1. PdCdHgAl (Pm, #6): DFT (r2SCAN) (remark: doubtful: it includes the strain energy of another functional's geometry) formation energy -0.22 eV/atom